DFT results

Compound & Symmetry & System & Functional & Remark & Result \\
\hline
Bi2Ru2O7 & I41/amd & neutral Bi-on-Ru antisite, 44-atom cell, from the pure elements & GGA-PBE & doubtful: it includes the strain energy of another functional's geometry & E_f 2.10 eV \\
orthorhombic Sr₃HfTaNbO₉ & #38 & - & rSCAN & - & mean density of states in a window of roughly ±0.4 eV centred on EF 0.188 states/eV per atom \\
rhombohedral In₂Ga₂As₃Sb(112̄0) slab & #160 & thickness t = 8.5 Å & GGA-PBEsol & - & calculated bandgap energy 0.92 eV \\
hcp Ag & P63/mmc & (11-20) surface, 8.6 Å film & BLYP & - & mean density of states in a window of roughly ±0.2 eV centred on EF 0.265 states/eV per atom \\
trigonal GaBP₂(112̄0) slab & #156 & thickness t = 5.2 Å & PBE+D4 & doubtful: the gap is so narrow that the bands may be crossed or inverted & calculated minimum direct energy gap 0.396 eV \\
trigonal InAl₄GaAs₆ & #156 & - & LDA & - & hole eff. mass (directional harmonic avg.) 0.210 mₑ \\
monoclinic Sn₂SiGe₃(010) slab & #8 & 6.3 Å slab, dangling bonds saturated with H & GGA-PBEsol & - & calculated bandgap energy 1.24 eV \\
trigonal Ta₆CN₂ & #149 & neutral nitrogen vacancy (V(N)) (site 1 of 2), 27-atom supercell, referenced to the pure elements & vdW-DF & doubtful: it includes the strain energy of another functional's geometry & E_f 3.82 eV \\